{"formula": "anti-La2O3-type magnesium nitride", "case": "+3% biaxial strain in the (11-20) plane", "xc": "TM", "mean electron effective mass [m_e]": 0.16}
{"formula": "SrAgTeBr", "sg": "P4/nmm, #129", "xc": "DFT-PBEsol", "mean electron effective mass [m_e]": 0.32}
{"formula": "C₄H₅F₂NO₂", "sg": "P2₁/c, #14", "case": "at 1.5 GPa", "xc": "r2SCAN+D3(BJ)", "mean electron effective mass [m_e]": 3.04}
{"formula": "C10H7P3", "sg": "P-1", "xc": "r2SCAN+rVV10", "mean electron effective mass [m_e]": 0.96}
{"formula": "C₈H₆O₄S₂W", "sg": "P1̄, #2", "case": "at 1 GPa", "xc": "rVV10", "mean electron effective mass [m_e]": 3.12}
{"formula": "GaVO₄ (gallium vanadate)", "sg": "Pnc2, #30", "xc": "DFT-r2SCAN", "remark": "doubtful", "mean electron effective mass [m_e]": 2.85}
{"formula": "hawleyite (cadmium sulfide)", "xc": "DFT (LDA)", "mean electron effective mass [m_e]": 0.11, "experiment": "CdS (wurtzite, P63mc): electron mass = 0.21 m_e (300 K)"}
{"formula": "C16H10ZnN4S4", "sg": "C2", "case": "+1% biaxial strain in the (010) plane", "xc": "HSE06+D3(BJ)", "remark": "doubtful: the result may have an error that comes from the set-up or the analysis", "mean electron effective mass [m_e]": 2.73}
{"formula": "K₄TaNb₃N₈", "sg": "P4̄, #81", "xc": "DFT-PBEsol", "mean electron effective mass [m_e]": 0.99}
{"formula": "Mg₄ZnS₅", "sg": "R3m, #160", "xc": "DFT (LDA)", "mean electron effective mass [m_e]": 0.23}
{"formula": "Mg₂PbZnTe₄", "sg": "Cm, #8", "xc": "vdW-DF-cx", "remark": "doubtful: this method may have relaxed the cell to another structure than the given one", "mean electron effective mass [m_e]": 0.65}
{"formula": "HfO₂ (hafnium oxide)", "sg": "P3₁21, #152", "xc": "WC", "mean electron effective mass [m_e]": 0.82}
{"formula": "KMgBiI6", "sg": "P312", "case": "+1.5% biaxial strain in the (0001) plane", "xc": "DFT-HSE06", "remark": "doubtful", "mean electron effective mass [m_e]": 1.08}
{"formula": "Hf₂Sn₃S₆Se₄", "sg": "P3m1, #156", "case": "at 2 GPa", "xc": "r2SCAN+D3(BJ)", "mean electron effective mass [m_e]": 0.52}
{"formula": "KSbBr4", "sg": "C2/m", "xc": "DFT-r2SCAN", "remark": "doubtful", "mean electron effective mass [m_e]": 0.69}
{"formula": "B₇NP₆", "sg": "I4̄m2, #119", "xc": "DFT-PBEsol", "mean electron effective mass [m_e]": 0.32}